First-principles data

According to r2SCAN+rVV10, amorphous HfO2-Lu2O3 (30.7 mol% Lu2O3, balance HfO2) (remark: a learned potential made the glass) has a mass density (ρ) of 9.338 g/cm^3, a Young's modulus E of 136 GPa, an average number of nearest neighbors per cation of 6.27, a bond length averaged over all bonds of 2.169 angstrom and an energy of formation from the elements of -3.76 eV/atom.

At the DFT (r2SCAN) level, amorphous Fe76B12Ti7Hf5 (remark: a learned potential made the glass) shows a mass density (ρ) of 7.836 g/cm^3, a CN_avg of 12.3, a bond length averaged over all bonds of 2.572 angstrom and an energy of formation from the elements of 0.00713 eV/atom.

At the r2SCAN+rVV10 level, amorphous S55Ge38Sb7 (remark: a learned potential made the glass) shows a mass density (ρ) of 3.565 g/cm^3, a Young's modulus E of 28.5 GPa, a CN_avg of 2.81, a bond length averaged over all bonds of 2.344 angstrom and an energy of formation from the elements of -0.205 eV/atom.

According to r2SCAN+rVV10, amorphous La2O3-Al2O3-TiO2-Y2O3 (31.9 mol% TiO2, 27.7 mol% Al2O3 and 7.6 mol% Y2O3, balance La2O3) (remark: a learned potential made the glass) has a mass density (ρ) of 4.905 g/cm^3, a Young's modulus E of 94.3 GPa, an average number of nearest neighbors per cation of 5.80, a bond length averaged over all bonds of 2.202 angstrom and an energy of formation from the elements of -3.54 eV/atom.